reaction Mo(CH2CHCH2)Cp(CO)2* → Mo(CH2CHCH2)(CO)2* + (Cp)* on Mo(321) by harmonic transition-state theory on RPBE//rev-vdW-DF2 (remark: an adsorbate's ring lies on the surface, and has nearly left its metal) -> log10(k_f/s⁻¹) at 200 °C 9.2, log10(k_f/s⁻¹) at 300 °C 9.9, log10(k_f/s⁻¹) at 400 °C 10.5
t-hafnium(IV) oxide, Mn interstitial (Mn_{i}) by HSE06 (remark: this charge state isn't settled) -> r_min(Mn–O), charge state q = 0 2.16 Å, r_min(Mn–O), charge state q = -1 2.16 Å, r_min(Mn–O), charge state q = -2 2.01 Å
wurtzite zinc monoxide, Si–Ag complex (Si_{Zn}–Ag_{Zn}), defect charge of +1 by r2SCAN (remark: such values missed their lab check, which had only other elements) -> initial-state Zn 2p core-level binding energy shift relative to the pristine crystal for an atom 4.9 Å from the defect center (higher value of 2 inequivalent site types at that distance) 0.68 eV
gas-phase reaction GeCl4 + (CH3)3CNH2 → GeCl3NHC(CH3)3 + HCl by CCSD(T)//ωB97X-D3(BJ) -> reaction enthalpy ΔH_r (298 K) 22.2 kJ/mol
first transition state in the aqueous cleavage of the Si-H bond of SiH(SiH3)(OH)-H (a cluster model of silicon) by OH⁻, 3 further explicit waters, etchant at 1 mol/L, associative path; at this point: Si-O forms by B3LYP-D4/C-PCM -> d(Si–H) for the bond to the leaving group 1.485 Å, imaginary frequency (absolute value) 129 cm^-1, Si-O distance (forming bond) 2.425 Å, angle between the incoming and leaving groups at the reaction center 77 deg
monoclinic zirconium(IV) oxide, N–Al complex (N_{O}–Al_{Zr}), charge +3, spin 1/2, on the O site with 3 Zr at a mean 2.09 Å, about C1 symmetry, nucleus: Al with 4 O at 1.81 to 1.89 Å and 1 N at 1.92 Å, part of the defect, 1.92 Å from the atom with the most spin by HSE06 (remark: the isotropic part lacks core polarization) -> isotropic component of the aluminum-27 hyperfine interaction 18.0 MHz, ²⁷Al anisotropic hyperfine constant b (A∥ = a + 2b) 3.98 MHz
monoclinic indium gallium zinc oxide in P2/m, Si–Li complex (Si_{Ga}–Li_{Zn}), ordered cation arrangement, net magnetization 1 μB (q = +1), 0 μB (q = 0) by DD-r²SCAN + one-dimensional multiphonon theory with HSE06 coupling (remark: other routes probably dominate; such values missed their lab check badly, and real capture can be far faster) -> σ_n(T = 300 K) for direct multiphonon capture of an electron at a defect of charge +1 1e-21 cm²
gaseous Pt(NH2)3F3 by ωB97X-D3(BJ) (remark: spin-contaminated) -> μ 3.74 D
Al(C2H5)Cl* fragmentation step giving AlCl* + C2H5* on a RuAl(110) slab with an Al/Ru mixed termination by RPBE//rev-vdW-DF2 (remark: this method puts whole depositions too far uphill) -> reaction energy relative to isolated adsorbed species, without coadsorbate interactions -0.15 eV
tetragonal strontium titanium trioxide, Ru dopant on a Ti site (Ru_{Ti}), net spin moment: 3 μB for charge +1, 2 μB for charge 0 by HISS + one-dimensional multiphonon theory with HSE06 coupling (remark: depends on the cell's size; may include a distortion of the host itself; depends on where the coupling is taken; such values missed their lab check badly, and real capture can be far faster) -> direct MPE hole capture cross section at 300 K (initial charge 0) 1.4e-19 cm²
cubic Ru1 Ti1 in Pm-3m, vacancy-mediated Mn diffusion, substitutional on the Ru site, paired with V_Ru by optB86b-vdW on r²SCAN geometries (remark: not checked against measurements; an upper bound; activation energies built on it missed their lab check) -> migration barrier in all three dimensions 4.05 eV, E_saddle,max (solute hops) − E_min (solute–vacancy pair) 3.43 eV
cubic gallium monoarsenide, Te–Ga complex (Te_{As}–Ga_{As}), charge 0, spin 1/2, about Cs symmetry, nucleus: Ga with 4 As at 2.46 Å, 6.18 Å from the atom with the most spin by r²SCAN on HSE06 geometries -> Voronoi spin population of the atom 0.022 electrons